{"formula": "LiNbO3", "sg": "R3c", "case": "LiNbO3-type structure, in compression along [0001], other stresses relaxed", "xc": "r2SCAN meta-GGA", "Young's modulus (at small strain) [GPa]": 205}
{"formula": "NiAl", "sg": "Pm-3m", "case": "in compression along [100], other stresses relaxed", "xc": "r2SCAN meta-GGA", "Young's modulus (at small strain) [GPa]": 117}